Calculated properties

crystal	space group	case	theory	remark	result
IGZO	-	recoiling O atom, layered Ga/Zn-ordered structure (b < a < c), PKA bonded to 2 Ga and 2 Zn, 182-atom supercell at 0 K, recoil along [0.73 1 0.09], 38° from aiming at a bonded neighbour, passing 0.5 Å from the O atom 3.2 Å ahead, one trajectory after a 15.7 eV recoil	r²SCAN molecular dynamics	may be off, as a trajectory didn't conserve energy well	time of the highest potential energy 99.5 fs; distance of the struck atom from its site (at the highest potential energy) 3.83 Å; closest Ga-Ga approach in the cell 2.97 Å; closest Ga-In approach in the cell 3.30 Å; closest Ga-O approach in the cell 1.41 Å; closest Ga-Zn approach in the cell 2.56 Å
indium phosphide	F4̄3m	recoiling P atom, E_recoil = 10.9 eV, single run, T = 0 K, N = 144 atoms, CN = 4 (In), PKA direction [0.75 0.4 1], 54° off the PKA→In bond vector, impact parameter b = 1.4 Å to P 3.9 Å ahead	r²SCAN molecular dynamics	may be off, as a trajectory didn't conserve energy well	time of the highest potential energy 102.1 fs; distance of the struck atom from its site (at the highest potential energy) 4.41 Å; closest In-In approach in the cell 2.62 Å; closest In-P approach in the cell 2.16 Å; closest P-P approach in the cell 1.91 Å